DFT results

At the RPBE level, Nb3Cr2N5 (space group C2/m) (remark: doubtful: it includes the strain energy of another functional's geometry) shows a formation enthalpy of -0.8 eV atom⁻¹.

At the PBE+D3(BJ) level, TaTiS₂Se₂ (space group P3m1) shows a N(E) within ~0.4 eV of EF of 0.533 states/eV per atom.

According to DFT-PBE, Pb5C3Ge2 (space group R3m) has a volume of 24 Å^3/atom.

According to DFT-r2SCAN, CuPbF₆ (space group P1̄) (+2.25% shear strain between [001] and [100]) has a largest local spin magnetic moment μ_spin of 0.846 μB.